First-principles data

gas-phase dissociative electron attachment e⁻ + Mo(NtBu)2F2 → Mo(NtBu)2F + F⁻ by PBE0-D3(BJ)//ωB97X-D3(BJ) (remark: not checked against measurements) → thermodynamic energy threshold E_thr at 0 K 2.14 eV
isolated system of one neutral copper atom and one neutral iodine atom, lowest electronic state found, spin-unrestricted by scalar-relativistic MP2 (remark: unlike r2SCAN's) → 2M_S at R = 0.6 Å 0.00
HF adsorbate on the Si termination of hexagonal MoSi₂(101̄1) by detailed balance with unit sticking on optB88-vdW//rev-vdW-DF2 (remark: the same calculation in rev-vdW-DF2 missed its lab check on binding energies) → common logarithm of the desorption rate coefficient k_des in s⁻¹ at 200 °C 11.3, common logarithm of the desorption rate coefficient k_des in s⁻¹ at 300 °C 11.7, common logarithm of the desorption rate coefficient k_des in s⁻¹ at 400 °C 11.9
isolated system of one neutral scandium atom and one neutral titanium atom, lowest electronic state found, positive if the Ti end is positive by scalar-relativistic r2SCAN → dipole moment μ at an interatomic distance of 1.1 Å 0.21 D, dipole moment μ at an interatomic distance of 1.2 Å 0.04 D, dipole moment μ at an interatomic distance of 1.3 Å -0.16 D, dipole moment μ at an interatomic distance of 1.4 Å -0.38 D, dipole moment μ at an interatomic distance of 1.5 Å -0.58 D, dipole moment μ at an interatomic distance of 1.6 Å -0.75 D
surface-hydroxylated m-HfO₂(1̄11) (2.3 OH_t and 2.3 OH_br per nm²), C atom (in C9H21O3Ti; bonded to H, O and 2 C; one of 3 alike) of the adsorbed product of the step O-H* + Ti(OiPr)4 → O-Ti(OiPr)3* + iPrOH, coverage 0.76 per nm² by PBEsol ΔSCF on r2SCAN+rVV10 geometries (remark: not checked against measurements; the product may have lower forms) → core-level C 1s binding-energy shift (relative to C bonded to H, O and 2 C in gaseous Ti(OiPr)4) -0.47 eV
bare Si(100), with buckled dimers (p(2×2)), one impact of a neutral 25 eV Ar atom, incident along the normal, aimed at a point 0.1 Å from the highest Si atom, on a line that passes 0.10 Å from Si at the top and 1.82 Å from Si 1.4 Å below the top, slab at 0 K, depths below the host's highest atom, negative above it by r2SCAN molecular dynamics (remark: one trajectory, not a mean) → increase in potential energy at t = 57.2 fs 10.61 eV, increase in potential energy at t = 98.5 fs 16.20 eV, increase in potential energy at t = 182.1 fs 16.48 eV, increase in potential energy at t = 260.1 fs 14.95 eV, increase in potential energy at t = 323.1 fs 13.65 eV, increase in potential energy at t = 383.1 fs 11.32 eV
2H-WSe₂, Rh dopant on a W site, with the pure elements as reservoirs by HSE06 hybrid DFT (remark: a hybrid suits this metal reservoir poorly; not checked against measurements) → midgap formation energy 2.66 eV, defect charge state q (E_F at midgap) 0.00 e, E_form at the VBM (q = +1) 2.17 eV, E_form at the VBM (q = 0) 2.66 eV, E_form at the VBM (q = -1) 3.44 eV, E_form at the VBM (q = -2) 4.89 eV
an O vacancy with added 2 F near the interface of amorphous SiO2 on amorphous InGaZnO4, 2.2 Å into the amorphous InGaZnO4 from interface 1 by r2SCAN meta-GGA (remark: one site in one model; not checked against measurements) → energy required to remove 2 F as free atoms, with the charge staying at 0 9.72 eV